Calculated properties

| formula | system | theory | remark | Nd dopant solution energy vs. hexagonal Nd₂O₃ taken in and monoclinic ZrO₂ expelled [eV per Nd] | change in vacuum-level offset upon doping (face nearer the dopants minus far face) [eV] |
|---|---|---|---|---|---|
| unsupported (001) nanosheet comprising 6 cationic layers of m-ZrO₂ (P21/c) | 2×1 lateral cell (54 Å²), no adsorbates, 2 substitutional Nd at Zr sites and 1 V_O, dopants in the subsurface cation layer | LDA on r²SCAN+rVV10 geometries | not checked against measurements; includes a lasting rearrangement of the host | -0.298 | -0.46 |